Simulation summary

Cr4AlCuS8 (F-43m), ε_biax = +1% in the (111) plane
functional: DFT-PBEsol
net moment: 0.9 μB per atom

Bi4MnHfCa2 (P-4m2), ε_biax = -0.75% in the (001) plane
functional: DFT-PBEsol
net moment: 0.4 μB per atom